DFT results

- Sb2 Se2 Sn1 Te3 (P1, triclinic): rev-vdW-DF2 heat of formation -0.07 eV atom⁻¹
- LaNiCuSi2 (I-4m2), (100) surface, 6.1 Å film: r2SCAN+SOC D(E) averaged from about 0.2 eV below to about 0.2 eV above EF 0.654 states/eV per atom
- V5Ru2Fe (I4/mmm), (100) surface, 6.2 Å film: HSE06 calculated energy band gap 0.00 eV
- Pt1 Rh8, (110) slab, around 11 Å thick, {100} surface in the parent cubic setting, substitutional Ir on the outermost Rh sites: r2SCAN D(E) averaged from about 0.2 eV below to about 0.2 eV above EF 1.292 states/eV per atom
- Ca4 Mg3 (R3̄, rhombohedral): PET-MAD-S 1.6 (machine-learned potential) softest optical mode frequency at q = 0 (negative if unstable) 61.60 1/cm
- In1 Pt2 Y2 (P4/mbm, tetragonal), (100) surface, 11.5 Å thick layer: PBEsol work function 3.24 eV
- Ag1 Ca2 O8 Rh3 (R3m, rhombohedral), point defect V_O (q = 0) (next to 1 Ca, 3 O and 3 Rh), cell size N_atoms = 56: r2SCAN average outward breathing displacement of the defect's nearest neighbours -0.035 Å, largest displacement of a host atom 0.069 Å
- Hf2Ti2GeSi7 (C2), Zn substituting for Ge, 1 in 4: rev-vdW-DF2 (remark: doubtful: it includes the strain energy of another functional's geometry) substitution energy 0.69 eV
- Al1 In4 P4 Sb1 (I4̄m2, tetragonal): HSEsol+SOC calculated energy band gap 0.82 eV
- Cd3 Mg1 O8 Zn4 (Pm, monoclinic), point defect Hg_Cd (site 3 of 3), 1/6 substitution: r2SCAN unit-cell edge length a 5.901 Å, length of lattice vector b 3.353 Å, length of lattice vector c 10.85 Å, mean distance between the dopant and its 4 nearest neighbours 2.227 Å, change in average atomic volume 0.462 %
- ordered Zn₀.₅Hg₀.₅Se (Cm, monoclinic): vdW-DF2 K0 38 GPa
- Ge1 O5 Sn1 Sr1 (C2/c, monoclinic), point defect V_Sn (q = 0), cell size N_atoms = 32: PBEsol net spin magnetization integrated over the cell 4 μB
- Ag3 Ba5 (Fmmm, orthorhombic), point defect Baᵢ (q = 0), cell size N_atoms = 32: r2SCAN D(E) averaged from about 0.4 eV below to about 0.4 eV above EF 0.971 states/eV per atom
- CaZr5N6 (C2/m), (010) surface, 4.9 Å film: HISS (remark: doubtful: it includes the strain energy of another functional's geometry) E_surf 3.67 J m-2
- chalcopyrite ZnSnAs2 (I-42d), Ti substituting for Sn, 1 in 8: r2SCAN+rVV10 substitution energy -0.41 eV
- Co2 Ni8 Pt1 (C2/m, monoclinic): SevenNet-l3i5 (machine-learned potential) softest optical mode frequency at q = 0 (negative if unstable) 115.3 1/cm